{"formula": "HfSnSe₂Te₂", "case": "two-dimensional (2D) nanosheet, +0.5% biaxial strain in its plane", "xc": "DFT-PBEsol", "average DOS within approximately ±0.2 eV of the Fermi level [states/eV per atom]": 0.253, "E_strained − E_unstrained [meV atom⁻¹]": 0.418, "avg. in-plane σ_2D (tension > 0) [N/m]": 0.337}
{"formula": "NiRu", "sg": "R-3m, rhombohedral", "xc": "DFT-r2SCAN", "volume per atom [Å^3/atom]": 12}
{"formula": "MoSnPt₂S₈", "sg": "C2/m, monoclinic", "xc": "PET-OMat-S (machine-learned potential)", "shear modulus (VRH average) [GPa]": 23.15, "E_VRH [GPa]": 58.69, "Poisson's ratio (Hill)": 0.268, "longitudinal wave speed c_L in a polycrystal [km s⁻¹]": 3.677, "transverse wave speed c_T in a polycrystalline solid [km s⁻¹]": 2.071, "Debye temperature from elastic constants [K]": 244.5}
{"formula": "Cd₆SSe₅", "sg": "P3m1, trigonal", "xc": "DFT-r2SCAN", "theoretical direct band gap [eV]": 1.100}
{"formula": "Al2PAs", "sg": "R3m", "xc": "GW (G0W0@PBE)", "theoretical direct band gap [eV]": 2.989}
{"formula": "W₂CO", "sg": "Cc, monoclinic", "xc": "DFT-PBEsol", "average DOS within approximately ±0.4 eV of the Fermi level [states/eV per atom]": 0.429}
{"formula": "RbCdSb", "sg": "P4/nmm, tetragonal", "xc": "DFT-r2SCAN", "remark": "without LO-TO splitting", "highest Γ-point phonon frequency [1/cm]": 138}
{"formula": "RuCo₂NiSi₈", "sg": "Cmmm, orthorhombic", "xc": "DFT (LDA)", "average DOS within approximately ±0.4 eV of the Fermi level [states/eV per atom]": 0.334}